r2SCAN gives Al6IrSi2 (No. 157) a near-Fermi-level density of states (DOS, window half-width ≈ 0.4 eV) of 0.211 states/eV per atom.

r2SCAN+SOC gives Al5Ba5P (No. 187) a near-Fermi-level density of states (DOS, window half-width ≈ 0.4 eV) of 0.373 states/eV per atom.

PBEsol predicts that a S-on-N substitution (S_N) (site 3 of 3) in HfTi2CN2 (No. 164) (1/16 substitution) has a near-Fermi-level density of states (DOS, window half-width ≈ 0.4 eV) of 0.342 states/eV per atom.

PBEsol gives a Na-on-Sr substitution (Na_Sr) (next to 3 Au and 4 Cu) in CuAuSr2 (No. 11) (1/16 substitution) a near-Fermi-level density of states (DOS, window half-width ≈ 0.4 eV) of 0.500 states/eV per atom.

HSE06 gives In5Al3Pd2Ce (No. 8) a near-Fermi-level density of states (DOS, window half-width ≈ 0.4 eV) of 0.213 states/eV per atom, a spin polarisation in the vicinity of the Fermi level of 0.00 % and a maximum site-projected spin moment of 1.008 Bohr magnetons.

OFR2 gives NbS (No. 156) a near-Fermi-level density of states (DOS, window half-width ≈ 0.4 eV) of 0.609 states/eV per atom.

LDA predicts that a neutral Mg antisite on the Cu site (Mg_Cu) in Ga2Cu2ScMg (No. 164) (simulation box of 36 atoms) has a near-Fermi-level density of states (DOS, window half-width ≈ 0.4 eV) of 0.410 states/eV per atom.

optB88-vdW gives Al2NbHf3C2 (No. 156) a near-Fermi-level density of states (DOS, window half-width ≈ 0.4 eV) of 0.344 states/eV per atom.

MS1 predicts that ZnHf4GeC2 (No. 187) has a near-Fermi-level density of states (DOS, window half-width ≈ 0.4 eV) of 0.405 states/eV per atom.

PBEsol gives Be2Hf (P6/mmm) a near-Fermi-level density of states (DOS, window half-width ≈ 0.4 eV) of 0.575 states/eV per atom.

r2SCAN+D3(BJ) predicts that a B-on-C substitution (B_C) in Zr4CN3 (No. 123) (1/4 substitution) has a near-Fermi-level density of states (DOS, window half-width ≈ 0.4 eV) of 0.284 states/eV per atom.

r2SCAN predicts that C substituting for N (site 4 of 6) in TiVW4N6 (Pm) (1 in 12) has a near-Fermi-level density of states (DOS, window half-width ≈ 0.4 eV) of 0.386 states/eV per atom.